DFT (r2SCAN) run on Ca4Sn3GeN8 (space group R-3m) finished: nearest-neighbour Ge–N distance = 2.17 Å, nearest-neighbour Sn–N distance = 2.23 Å, nearest-neighbour Ca–N distance = 2.43 Å
DFT (r2SCAN) run on barium monosilicide (space group No. 63) finished: shear modulus of elasticity = 21.2 GPa, Young's modulus of elasticity = 52.9 GPa, Poisson's coefficient ν = 0.25, mass density = 4.34 g/cm^3, bulk modulus (K) = 34.6 GPa, universal elastic anisotropy index = 1.6 [lab value: density 4.433 g/cm³ (X-ray)]
DFT (r2SCAN) run on SrLa₂YRu (space group No. 123) finished: occupation n_5d per La atom = 2.3, mean energy of the filled lanthanum 5d states measured from the Fermi level = -1.56 eV, occupation n_4f per La atom = 0.2, mean energy of the filled lanthanum 4f states measured from the Fermi level = -1.50 eV, occupation n_4d per Y atom = 1.8, mean energy of the filled yttrium 4d states measured from the Fermi level = -1.40 eV
DFT (r2SCAN) run on Ti₄NbAl₃ (space group No. 123) finished: titanium 3d density of states at the Fermi energy per eV per titanium atom = 0.71, niobium 4d density of states at the Fermi energy per eV per niobium atom = 0.38, aluminum 3p density of states at the Fermi energy per eV per aluminum atom = 0.069
DFT (r2SCAN) run on Mn3Pd5Sn2 (space group R-3m) finished: mean Bader basin volume V_Bader of Mn = 11.6 Å³, mean Bader basin volume V_Bader of Pd = 18.3 Å³, mean Bader basin volume V_Bader of Sn = 17.0 Å³
hybrid DFT (HSE06) run on C₁₁H₈N₂ (space group No. 9) finished: theoretical band gap = 3.44 eV
DFT (r2SCAN) run on Tl₂TiO₃ (space group No. 62) finished: ΔE(VB1–VB2) = 0.00 eV
DFT (r2SCAN) run on La2IrPt (space group P21/m) finished: mean Bader basin volume V_Bader of La = 21.4 Å³, mean Bader basin volume V_Bader of Ir = 27.9 Å³, mean Bader basin volume V_Bader of Pt = 27.8 Å³
r²SCAN+rVV10 run on Tl4Bi3SbSe8 (space group R-3m) finished: Vzz at the Bi nucleus = -0.44 ×10²¹ V/m², electric field gradient asymmetry η at the bismuth nucleus = 0.19, unsigned quadrupole coupling constant (QCC) of Bi = 4.52 MHz, highest ν_NQR(Bi) = 0.751 MHz, Vzz at the Sb nucleus = -0.39 ×10²¹ V/m², electric field gradient asymmetry η at the antimony nucleus = 0.00
DFT (r2SCAN) run on W4Rh5Zn (space group P4/mmm) finished: tungsten 5d density of states at the Fermi energy per eV per tungsten atom = 0.54, rhodium 4d density of states at the Fermi energy per eV per rhodium atom = 0.33, zinc 3d density of states at the Fermi energy per eV per zinc atom = 0.014
r²SCAN+rVV10 run on ordered Hg₀.₂Cd₀.₈Po (space group No. 160) finished: 450 nm reflectance = 31 %, 550 nm reflectance = 38 %, 633 nm reflectance = 39 %, 650 nm reflectance = 38 %
DFT (r2SCAN) run on Hf₄Au₂CN (space group No. 164) finished: Vzz at the C nucleus = 0.08 ×10²¹ V/m², electric field gradient asymmetry η at the carbon nucleus = 0.00, Vzz at the N nucleus = -0.74 ×10²¹ V/m², electric field gradient asymmetry η at the nitrogen nucleus = 0.00, unsigned quadrupole coupling constant (QCC) of N = 0.367 MHz, highest ν_NQR(N) = 0.276 MHz
DFT (r2SCAN) run on LaHf4N6 (space group Cmcm) finished: Vzz at the La nucleus = 9.40 ×10²¹ V/m², electric field gradient asymmetry η at the lanthanum nucleus = 0.63, unsigned quadrupole coupling constant (QCC) of La = 46.8 MHz, highest ν_NQR(La) = 9.61 MHz
DFT (r2SCAN) run on NaFeAlH6 (space group P312) finished: E_hull = 0.0 meV atom⁻¹, cohesive energy = 2.80 eV atom⁻¹, mass density = 2.32 g/cm^3
DFT (r2SCAN) run on WFe₃ (space group No. 71) finished: reflection dip wavelength λ_dip = 390 nm, reflectance R(λ_dip) = 51 %
DFT (r2SCAN) run on Cs₂NaC₆N₉ (space group No. 176) finished: formation energy per atom = -0.13 eV atom⁻¹
DFT (r2SCAN) run on Co₃Ga₄ (space group No. 166) finished: max. atomic-sphere spin moment ms = 0.70 μ_B
DFT (r2SCAN) run on La₅Pt₂Bi (space group No. 140) finished: Js = 0.030 T, Fermi-level spin polarization = 3 %
DFT (r2SCAN) run on Au4SnSb3 (space group Pm-3m) finished: 450 nm reflectance = 82 %, 550 nm reflectance = 80 %, 633 nm reflectance = 79 %, 650 nm reflectance = 79 %
DFT (r2SCAN) run on TbNiGa₂ (space group No. 63) finished: volume-normalised absorption cross-section of a small spherical particle in water over 400–700 nm = 17 μm²/μm³, volume-normalised absorption cross-section of a small spherical particle in water over 700–1350 nm = 4.8 μm²/μm³
r²SCAN+U run on MgGaCrO₄ (space group No. 91) finished: Bader partial charge averaged over Mg sites = 1.75 e, Bader partial charge averaged over Ga sites = 1.98 e, Bader partial charge averaged over Cr sites = 1.86 e, Bader partial charge averaged over O sites = -1.40 e
DFT (r2SCAN) run on GdNi₂P₂ (space group No. 139), Gd-155 Mossbauer data finished: Gd isomer shift relative to the SmPd₃ source = 0.60 mm/s, Gd quadrupole coupling constant = -1.28 mm/s, Vzz at the Gd nucleus = -2.91 ×10²¹ V/m², electric field gradient asymmetry η at the gadolinium nucleus = 0.01
hybrid DFT (HSE06) run on C20H26MnN4O12S2 (space group P-1) finished: theoretical band gap = 2.39 eV
DFT (r2SCAN) run on GaTi₄Se₈ (space group No. 166) finished: Bader partial charge averaged over Ga sites = 0.81 e, Bader partial charge averaged over Ti sites = 1.68 e, Bader partial charge averaged over Se sites = -0.94 e
DFT (r2SCAN) run on Sc8CoZn2 (space group C2/m) finished: free-carrier plasma frequency = 1.29 eV, rms band velocity at the Fermi level = 1.52 ×10⁵ m/s, ρλ = 50.7 ×10⁻¹⁶ Ω m², smallest intraband plasma frequency = 0.96 eV, highest plasma frequency ωp in any direction = 1.51 eV, ρ0λ along the best axis = 38.9 ×10⁻¹⁶ Ω m²
r²SCAN+rVV10 run on Sr5Pd2Bi5 (space group C2/m) finished: bulk modulus B0 = 43 GPa
DFT (r2SCAN) run on Zr₂GaSn (space group No. 11) finished: interband imaginary permittivity ε″ at 3 eV = 14, interband imaginary permittivity ε″ at 5 eV = 12
DFT (r2SCAN) run on ErNb6Sn5 (space group R-3m) finished: 450 nm reflectance = 48 %, 550 nm reflectance = 49 %, 633 nm reflectance = 51 %, 650 nm reflectance = 51 %
DFT (r2SCAN) run on La₄Zn₃In (space group No. 166) finished: stiffness matrix element C11 = 85.7 GPa, stiffness matrix element C12 = 33.2 GPa, stiffness matrix element C13 = 27.6 GPa, stiffness matrix element C33 = 82.1 GPa, stiffness matrix element C44 = 20.1 GPa, stiffness matrix element C14 = -10.4 GPa
DFT (r2SCAN) run on LiCdSbF₆ (space group No. 149) finished: Vzz at the Sb nucleus = -1.17 ×10²¹ V/m², electric field gradient asymmetry η at the antimony nucleus = 0.00, unsigned quadrupole coupling constant (QCC) of Sb = 15.3 MHz, highest ν_NQR(Sb) = 4.60 MHz, Vzz at the F nucleus = 7.27 ×10²¹ V/m², electric field gradient asymmetry η at the fluorine nucleus = 0.72
r²SCAN+rVV10 run on RbK2YCl6 (space group R3) finished: electron DOS effective mass = 4.8 mₑ, CB effective density of states at 300 K = 2.7e+20 cm⁻³, gap to the next-higher conduction band = 0.01 eV, effective mass of holes = 30 mₑ, m*_DOS,h = 31 mₑ, hole effective density of states (Nv) at 300 K = 4.4e+21 cm⁻³
DFT (r2SCAN) run on Ni₆InTe₂ (space group No. 107) finished: nearest-neighbour Ni–Te distance = 2.46 Å, NN Ni–Ni separation = 2.61 Å, nearest-neighbour Ni–In distance = 2.62 Å